Computed values

compound, space group, case, theory, V/N [Å³ per atom]
BeCd3S2Se2, R3m, -, DFT (r2SCAN), 19.6
Zn5Si, P-62m, -, DFT (r2SCAN), 14.9
Be5STe4, R3m, +1% biaxial strain in the (10-10) plane, hybrid DFT (HSE06), 21.0
CdAl4As4S, R3m, -0.75% biaxial strain in the (0001) plane, PET-MAD-S 1.6 (machine-learned potential), 23.1
Zr3N2, R-3m, at 4.5 gigapascals, vdW-DF-cx, 14.0
In2GaPSb2, I-4m2, -, PET-OMAD-S (machine-learned potential), 29.3
V6Mo3TiCr2, Immm, -, DFT (PBEsol), 13.4
TaMoRu4Rh2, P4/mmm, -, BEEF-vdW, 14.7